DFT results

formula  space group  functional  result
K$_2$AlHF$_4$  P4/mmm  DFT (r2SCAN)  mean electron effective mass 1.80 m_e
TmSeF  Pnma  DFT (r2SCAN)  electron density of states mass 4.5 m_e; effective density of conduction states at 300 K 2.4e+20 per cm³; distance to the next conduction band 0.00 eV; hole mass 0.74 m_e; hole density of states mass 0.99 m_e; effective density of valence states at 300 K 2.5e+19 per cm³